Calculated properties

Task: estimate the r2SCAN+rVV10 result for C12H28O4P2PtS4 [P-1].
Answer: DOS effective mass md* of the conduction band 9.3 m_0, conduction band effective density of states Nc at 300 K 7.1e+20 cm⁻³, gap to the next-higher conduction band 0.99 eV, mh* 13 m_0, hole density-of-states effective mass 11 m_0 and effective DOS Nv (T = 300 K) 9.7e+20 cm⁻³

Q: What does r2SCAN shifted to the HSE06 gap give for Al1 Li3 N2 [Ia-3]?
A: The direct absorption onset at α = 10 μm⁻¹ is 5.14 eV, the direct contribution to the absorption coefficient at 589 nm is 0.00 per μm and the ideal solar cell efficiency for a 0.5 μm thick absorber with direct absorption only is 0.0 %.

Task: estimate the r2SCAN meta-GGA result for Au1 F6 Pt1 [C2/c].
Answer: calculated change in the smallest direct energy gap per unit volumetric strain -0.42 eV, normalized volume derivative of the magnetic moment, (V/M)(dM/dV) 0.04 and hydrostatic bulk modulus 16.0 GPa

Task: estimate the r2SCAN meta-GGA result for Bi2ZnTiO6 [Amm2].
Answer: splitting of the top two valence bands 0.08 eV

Q: What does r2SCAN meta-GGA give for N2 Pu1 U1 [R-3m]?
A: The unscreened free-electron (Drude) plasma energy is 2.37 eV, the smallest principal Drude plasma energy ħω_p is 2.17 eV, the lowest plasmon energy is 16.02 eV, the opaque-surface solar absorptance α_sol is 54 %, the visible light transmission (VLT) through a 10 nm film is 33 % and the energy width ΔE of the hyperbolic window is 0.00 eV.

Q: What does r2SCAN meta-GGA give for Mg1 O3 Pt1 [R3c]?
A: The Mg–O nearest-neighbor distance is 2.00 Å and the Pt–O nearest-neighbor distance is 2.03 Å.

Task: estimate the r2SCAN+rVV10 result for La2RhTe [R-3m].
Answer: lightness in the CIE L*a*b* color space 69, CIELAB a* (+ red, − green) 0.00, CIE b* -7 and C* 7

Task: estimate the r2SCAN+rVV10 result for Hg4 S1 Te3 [R3m].
Answer: formation energy from the elements -0.1 eV/atom

Q: What does r2SCAN + spin-orbit coupling give for Cu4 Hf1 Mn1 [F-43m]?
A: The orbital moment per Hf atom (M ∥ a) is -0.020 Bohr magnetons, the orbital moment per Mn atom (M ∥ a) is -0.018 Bohr magnetons and the orbital moment per Cu atom (M ∥ a) is 0.006 Bohr magnetons.

Task: estimate the r2SCAN+rVV10 result for Pd2 Sb1 Te2 [P6_3/mmc].
Answer: avg. Bader charge (Pd) -0.31 e, avg. Bader charge (Sb) 0.52 e and avg. Bader charge (Te) 0.05 e

Q: What does r2SCAN meta-GGA give for Cu2 In1 Sc1 [P6_3/mmc]?
A: The ε2^inter(0.5 eV) is 71, the ε2^inter(0.75 eV) is 38, the ε2^inter(1 eV) is 25, the ε2^inter(1.25 eV) is 19, the ε2^inter(1.5 eV) is 11 and the ε2^inter(2 eV) is 15.

Task: estimate the r2SCAN meta-GGA result for Ca2 Ir2 Mg3 [C2/m].
Answer: electric field gradient Vzz at Ca -3.01 ×10²¹ V/m², asymmetry parameter of the electric field gradient at Ca 0.54, Ca quadrupolar coupling constant CQ (absolute value) 2.97 MHz and Ca NQR frequency ν_NQR (highest line) 0.616 MHz

Task: estimate the r2SCAN meta-GGA result for Ba4 Mg1 O8 Sb1 [Cmmm].
Answer: bulk resistivity times mean free path along the axis where the product is largest 312 ×10⁻¹⁶ Ω m² and degree of transport spin polarisation -100 %

Task: estimate the r2SCAN+U result for Ba1 F6 Sn1 V1 [P1].
Answer: V 3d electron count per atom (filled states) 3.4, VBM-referenced center of mass of the occupied V 3d partial DOS -0.84 eV, F 2p electron count per atom (filled states) 5.7 and VBM-referenced center of mass of the occupied F 2p partial DOS -6.14 eV

Q: What does r2SCAN+U+rVV10 give for Cl9 Cs3 Mn2 Zn1 [R3m]?
A: The Cl 3p electron count per atom (filled states) is 5.7 and the VBM-referenced center of mass of the occupied Cl 3p partial DOS is -2.15 eV.

Q: What does r2SCAN meta-GGA give for B4 Nb1 Sc1 [Immm] (remark: metallic, and in good metals electrons carry most of the heat)?
A: The Wiedemann–Franz estimate of κe at T = 300 K is 92 W/mK, the ratio of bulk modulus to shear modulus is 1.00, the vl is 10.5 km s⁻¹, the speed of sound (transverse waves) is 6.85 km s⁻¹, the mean acoustic wave velocity is 7.50 km s⁻¹, the T_Debye is 1056 K and the theoretical minimum κL is 3.0 W/mK.